DFT results

According to r2SCAN+rVV10, Hg3AsBr3 (P-3m1) has a shear modulus of 9.2 GPa and an elastic modulus of 26 GPa.
At the r2SCAN level, orthorhombic MnOs (Pmma) shows a shear modulus of 115 GPa and an elastic modulus of 291 GPa.
At the r2SCAN level, orthorhombic Th2AlSi2 (Immm) shows a shear modulus of 59 GPa and an elastic modulus of 148 GPa.
At the r2SCAN level, hexagonal SrCo2Al9 (P6/mmm) shows a shear modulus of 68 GPa and an elastic modulus of 163 GPa.
At the r2SCAN level, orthorhombic Hf3AsN (Cmcm) shows a shear modulus of 104 GPa and an elastic modulus of 262 GPa.
At the r2SCAN level, Fe2InO4 (C2/m) shows a shear modulus of 55 GPa and an elastic modulus of 148 GPa.
At the r2SCAN+U level, monoclinic Ba2CoO4 (P2_1/c) shows a shear modulus of 31 GPa and an elastic modulus of 81 GPa.
According to r2SCAN+rVV10, tetragonal Ba3Bi2O6 (I4/mmm) has a shear modulus of 33 GPa and an elastic modulus of 88 GPa.
According to r2SCAN, MAX-phase Ti2GeC has a shear modulus of 115 GPa and an elastic modulus of 281 GPa.
At the r2SCAN level, hexagonal ZrNiGa (P-62c) shows a shear modulus of 83 GPa and an elastic modulus of 212 GPa.
At the r2SCAN level, Sr2Zn3Si (Fmmm) shows a shear modulus of 29 GPa and an elastic modulus of 73 GPa.
At the r2SCAN+D4 level, monoclinic ZnC5PO3NH6Cl2 (P2_1/c) shows a shear modulus of 7 GPa and an elastic modulus of 19 GPa.
At the r2SCAN level, tetragonal BaGdSb (P4/nmm) shows a shear modulus of 19.4 GPa and an elastic modulus of 50 GPa.
According to r2SCAN+U+rVV10, LiVSi2O6 (C2/c) has a shear modulus of 73 GPa and an elastic modulus of 186 GPa.
According to r2SCAN, Sr5Pt4 (Pnma) has a shear modulus of 21 GPa and an elastic modulus of 54 GPa.
According to r2SCAN, ZrSi2O6 (C2/c) has a shear modulus of 57 GPa and an elastic modulus of 144 GPa.